First-principles data

Compound & Space group & Case & Functional & Remark & Result \\
\hline
In7P2As2Sb3 & R3m & - & rev-vdW-DF2 & - & calculated electronic gap between occupied and empty levels 0.000 eV \\
BiIrSc2O8 & #65 & F_i× center, periodic cell with 24 atoms & r2SCAN+D3(BJ) & not the ground state & calculated electronic gap between occupied and empty levels 0.000 eV \\
Cu2CdSnTe4 & I-42m & S substituting for Te, 25% S & hybrid DFT (HSE06) & - & calculated electronic gap between occupied and empty levels 0.710 eV \\
Sn2PtS3Se3 & P3m1 & Ga substituting for Sn (site 1 of 2), 25% Ga & HSE06+D3(BJ) & - & calculated electronic gap between occupied and empty levels 0.000 eV; total spin magnetic moment of the cell 1 μ_B; highest spin moment of any atom 0.567 μ_B \\
NiRu2Ba3O9 & #164 & v_Ba× center (site 2 of 2), periodic cell with 30 atoms & PBEsol0 & not the ground state; doubtful: the moment doesn't fit the electron count, so bands are partly filled on this k-mesh & calculated electronic gap between occupied and empty levels 0.000 eV; total spin magnetic moment of the cell 1.5 μ_B; highest spin moment of any atom 1.764 μ_B \\
AgNCO & #11 & Ta_Ag center, sublattice concentration 1/8 & rVV10 & - & calculated electronic gap between occupied and empty levels 0.000 eV \\
RhSrKH6 & #216 & H_i× center, periodic cell with 36 atoms & DSH & - & calculated electronic gap between occupied and empty levels 2.385 eV; total spin magnetic moment of the cell 1 μ_B; highest spin moment of any atom 0.316 μ_B \\
In2Ba2O5 & #12 & K_Ba center, 25% K doping & WC & - & calculated electronic gap between occupied and empty levels 0.666 eV \\
Ge5Si & #155 & - & BEEF-vdW & - & calculated electronic gap between occupied and empty levels 0.148 eV \\
TlNaCs2F6 & #225 & Na_i× center, periodic cell with 40 atoms & DFT (r2SCAN) & - & calculated electronic gap between occupied and empty levels 0.000 eV \\
beta-Al9Mn3Si & - & - & hybrid DFT (HSE06) & doubtful: the moment doesn't fit the electron count, so bands are partly filled on this k-mesh & calculated electronic gap between occupied and empty levels 0.000 eV; highest spin moment of any atom 2.505 μ_B \\
FeKO2 & #122 & Pb_Fe center, sublattice concentration 1/8 & DFT-PBEsol & - & calculated electronic gap between occupied and empty levels 0.487 eV \\